First-principles data

| Crystal | Symmetry | Functional | Magnetic moment [μB per atom] |
|---|---|---|---|
| monoclinic BaTh₄(AsO₄)₆ | C2 | DFT-r2SCAN | 0.0 |